First-principles data

The (100) face of tetragonal Cr2Tl (I4/mmm) (slab thickness = 6.1 Å) was studied in GGA-PBEsol (remark: doubtful), where its mean distance to the closest neighbouring atom equals 2.317 Å, its extent of the slab's atomic coordinates along the surface normal equals 5.166 Å and its shortest nearest-neighbor distance equals 2.113 Å.